SiClF2* dissociation to SiClF* + F* over the hexagonal MoSi2(10-11) surface with Si termination was studied in rev-vdW-DF2, where its stretched F-Si bond length in the TS geometry (bond breaking) equals 2.02 Å, its magnitude of the imaginary frequency at the transition state in the rigid-slab approximation equals 84 cm^-1, its net QTAIM charge on the adsorbate in the transition state equals -0.70 e and its ZPVE correction to the forward barrier height equals -0.02 eV.